Calculated properties

According to DFT (r2SCAN), cubic Y3Ni4Ga4 in I-43m, #217 has a site moments (Y) of 0.08 μB and a site moments (Ni) of 0.30 μB.
According to r²SCAN+rVV10, orthorhombic RbLa2CuSe4 in Cmcm, #63 has a hole mass (along a) of 0.78 m_e, a hole mass (along c) of 2.9 m_e and a hole mass (along b) of 10 m_e.
At the r²SCAN+rVV10 level, cubic Cs4PaNp3S12 in Im-3m, #229 shows a mean Bader charge (Cs) of 0.81 e, a mean Bader charge (Pa) of 2.32 e, a mean Bader charge (Np) of 2.03 e and a mean Bader charge (S) of -0.97 e.
At the r²SCAN+rVV10 level, triclinic C28H32O4S2 in P-1, #2 shows a formation energy of -0.2 eV/atom.
At the DFT (r2SCAN) level, rhombohedral TiTa(PO4)3 in R3c, #161 shows a quadrupole coupling size (Ta) of 398 MHz, a highest NQR line (Ta) of 85.3 MHz, a field gradient Vzz (P) of -2.08 ×10²¹ V/m² and a field gradient's asymmetry (P) of 0.32.
According to r²SCAN+U, monoclinic Li4NiCo3(PO4)4 in Pm, #6 has a mean spins with what they induce (Ni) of 2 μB.
According to DFT (r2SCAN), orthorhombic TaNb12Ir3 in Pmmm, #47 has a volume of 17 Å³/atom.
At the DFT (r2SCAN) level, monoclinic Sc4AuPSe2 in P2/m, #10 shows an elastic constant (C44) of 53.8 GPa, an elastic constant (C55) of 55.8 GPa, an elastic constant (C66) of 44.3 GPa, an elastic constant (C15) of -19.5 GPa, an elastic constant (C25) of 21.8 GPa and an elastic constant (C35) of 2.4 GPa.